CCSD(T)//ωB97X-D3(BJ) predicts that the gas-phase dissociative electron attachment e⁻ + BCl2(OPh) → BCl(OPh)⁻ + Cl (remark: not checked against measurements) has a thermodynamic energy threshold E$_{thr}$ at 0 K of 3.88 eV.
HSE06 predicts that the Cl_O defect in a-In-Ga-O (In/Ga = 1/5) (mean over sites) (remark: a learned potential made the glass; not checked against measurements; some of its traps are shallow in r2SCAN, and may ionise in a larger cell) has a (+1/-1) level's depth below the conduction band minimum of -0.53 eV.
r2SCAN gives a Zn atom (bonded to 4 O; 3.20 Å from the defect) at an O vacancy holding one H (charge +1; as H on metal; the missing O was bonded to 2 Ga and 1 Zn; nearest metals Ga at 2.1 Å, Zn at 2.3 Å, Ga at 2.4 Å, Ga at 3.0 Å and Zn at 3.2 Å) in amorphous oxide of Ga and Zn in the atomic ratio 1:2 (remark: not checked against measurements; a learned potential made the glass; includes a lasting rearrangement of the glass; without the cell's charged background, about 0.2 eV higher per unit of positive charge; with the core hole its sign may differ) a ΔE$_{B}$(Zn 1s, initial state) with respect to the pristine-film Zn average of -0.49 eV and an initial-state ΔBE(Zn 1s) vs. the same atom without the defect of -0.43 eV.
r2SCAN on r2SCAN+rVV10 geometries gives a surface O atom (bonded to Si; 4.1 Å below the adsorbate-free surface's top heavy atom) beside intact adsorbed OH on amorphous SiO2 with 4.1 Si-CH3 per nm² (coverage 0.69 per nm²) (remark: one small patch, and a learned potential made the glass; at best metastable, as a reacted form is lower; a bond of the surface opens) a Bader effective charge of oxygen in the ground state of -0.85 e and a spin magnetic moment localised on the oxygen site in the ground state (GS) of 0.72 Bohr magnetons.
HSE06 ΔSCF on r2SCAN+rVV10 geometries gives a C atom (bonded to 2 C and N, and to C of the surface) of intact adsorbed aniline on bare 4H-SiC(11-20) (coverage 0.93 per nm²) a C 1s core ionization energy (relative to the vacuum level of the surface with no adsorbate, calibrated using one experimental peak) of 292.14 eV and a ΔBE(C 1s) vs. the substrate peak of 4.24 eV.
G0W0@ωB97X-D3(BJ)//ωB97X-D3(BJ) gives gaseous SiMe2(NiPr2) (name: (diisopropylamido)dimethylsilicon) (remark: not checked against measurements) an ionisation energy of occupied level 19, counted from the highest, degenerate levels grouped of 18.5 eV, an ionisation energy of occupied level 20, counted from the highest, degenerate levels grouped of 19.8 eV, an ionisation energy of occupied level 21, counted from the highest, degenerate levels grouped of 22.0 eV, an ionisation energy of occupied level 22, counted from the highest, degenerate levels grouped of 22.4 eV, an ionisation energy of occupied level 23, counted from the highest, degenerate levels grouped of 23.3 eV and an ionisation energy of occupied level 24, counted from the highest, degenerate levels grouped of 24.9 eV.
LDA predicts that Gd-substituted polar orthorhombic HfO$_{2}$ with Gd on 12.5% of cation sites and 3.12% of the O sites vacant to compensate it ((111) film at -2% biaxial strain, one quasi-random Hf28Gd4O62 cell, uniform polarization reversal with oxygen crossing the cation planes, through Pbcm) (remark: the same calculation in r2SCAN+rVV10 missed its lab check; real films switch at far lower fields) has an intrinsic coercive field from max. dE/dP along the path, forward switching of 23.2 MV/cm and an intrinsic coercive field for backward switching, from the steepest slope of the energy path of 27.3 MV/cm.
harmonic transition-state theory on RPBE//rev-vdW-DF2 gives CH$_{3}$CHCHC* → CH$_{2}$CHCHC* + H* on the Mo/Si-terminated (110) surface of tetragonal MoSi$_{2}$ a log10 of the rate constant of the forward reaction in s⁻¹ at 200 °C of 0.6, a log10 of the rate constant of the forward reaction in s⁻¹ at 300 °C of 2.7, a log10 of the rate constant of the forward reaction in s⁻¹ at 400 °C of 4.2 and a log10 of the backward rate constant in site⁻¹ s⁻¹ at 300 °C and unit coverages of 7.4.
transition-state theory with Eckart tunneling on ωB97M-V//ωB97X-D3(BJ) predicts that the gas-phase reaction SiF$_{3}$I + HI → SiF$_{2}$I$_{2}$ + HF (remark: this method missed its lab check on rates) has a log₁₀ of the second-order rate constant (cm³ molecule⁻¹ s⁻¹) in the infinite-pressure limit at 100 °C of -38.2, a log₁₀ of the second-order rate constant (cm³ molecule⁻¹ s⁻¹) in the infinite-pressure limit at 200 °C of -32.9, a log₁₀ of the second-order rate constant (cm³ molecule⁻¹ s⁻¹) in the infinite-pressure limit at 300 °C of -29.4 and a log₁₀ of the second-order rate constant (cm³ molecule⁻¹ s⁻¹) in the infinite-pressure limit at 400 °C of -27.0.
HISS gives a germanium-on-yttrium substitution (Ge$_{\mathrm{Y}}$) in bixbyite yttria (on the Y site with 6 O neighbours at a mean 2.28 Å, net spin 1 μB at charge 0 and 0 μB at charge -1) (remark: one charge is never the lowest (negative U); one vibration describes it poorly; such values missed their lab check) a dimensionless Huang–Rhys coupling constant S for the defect relaxing in charge state 0 from its charge -1 geometry of 29, an effective phonon energy at charge 0, 0/-1 configuration coordinate of 51 meV, a dimensionless Huang–Rhys coupling constant S for the defect relaxing in charge state -1 from its charge 0 geometry of 64, an effective phonon energy at charge -1, 0/-1 configuration coordinate of 25 meV and a FWHM at 0 K of the luminescence from electron capture by a centre of charge 0 of 0.48 eV.
ωB97X-D3(BJ) gives the RhF$_{6}$ + HCl → RhClF$_{5}$ + HF protolysis transition state in the gas phase (quartet path, step 2 of 2) a Rh–F distance (bond broken in the reaction) of 2.61 Å, a Rh-F MBO (bond broken on reaction) of 0.20, a H–Cl distance (bond broken in the reaction) of 3.75 Å, a H-Cl MBO (bond broken on reaction) of 0.00, a Rh-Cl bond distance (bond that forms during the reaction) of 3.01 Å and a Mayer bond order of the Rh–Cl bond formed in the reaction of 0.22.
HSE06 on r2SCAN geometries predicts that InSb (F-43m) with Cd replacing 3.12% of the In atoms (4.5×10²⁰ cm⁻³) (periodic array of neutral dopants, at the undoped r2SCAN+rVV10 lattice, no spin-orbit coupling) (remark: not checked against measurements) has a Fermi level depth below the valence band maximum (undoped host, rigid-band approximation, same hole concentration) of 0.203 eV and a density of states at E$_{F}$ with the host bands unperturbed and E$_{F}$ shifted to give the same hole concentration of 3.5e+21 per eV per cm³.